We ran PBEsol on CuLaSrO4 (I4mm, No. 107) and found that its density of electronic states g(E) within roughly 0.2 eV on either side of the Fermi level is 0.261 states/eV per atom.
We ran LDA on MoWO6 (P4/mmm, No. 123) (at 15 GPa) (remark: doubtful) and found that its density of electronic states g(E) within roughly 0.2 eV on either side of the Fermi level is 0.075 states/eV per atom.